compound & symmetry & method & result \\
\hline
WMn$_{2}$Ga & Fm$\bar{3}$m, No. 225 & HSE12 & net spin moment 1.43 μ_B/atom \\
BaCaSr$_{2}$Au$_{8}$ & C2/m, No. 12 & PET-OMat-S (machine-learned potential) & cell volume per atom 26.4 Å3/atom \\